Crystal & Symmetry & Case & Functional & Result \\
\hline
SrMg$_{2}$Sb$_{2}$ (10$\bar{1}$1) with a BeO (11$\bar{2}$0) overlayer & - & - & r2SCAN+rVV10 with HSE06 band edges & valence band step from SrMg$_{2}$Sb$_{2}$ to BeO -5.20 eV; conduction band step from SrMg$_{2}$Sb$_{2}$ to BeO 3.10 eV \\
Sc$_{6}$Al$_{2}$N & Fm$\bar{3}$m & partner: GaN(10-10) & r2SCAN with HSE06's edges & electron Schottky barrier at the interface with GaN(10$\bar{1}$0) from r2SCAN using HSE06 band edges 1.33 eV; p-type Schottky barrier height on GaN(10$\bar{1}$0) (r2SCAN with HSE06 band edges) 1.86 eV \\
I-42d SiO2(101) on I41/a SrAu2O4(110) & - & - & r2SCAN+rVV10 with HSE06 band edges & valence band step from SrAu$_{2}$O$_{4}$ to SiO$_{2}$ -1.50 eV; conduction band step from SrAu$_{2}$O$_{4}$ to SiO$_{2}$ 3.20 eV \\
PbTe (100) with a ferroelectric orthorhombic ZrO$_{2}$ (100) overlayer & - & - & r2SCAN+rVV10 with HSE06 band edges & valence band step from PbTe to ZrO$_{2}$ -3.43 eV; conduction band step from PbTe to ZrO$_{2}$ 1.68 eV \\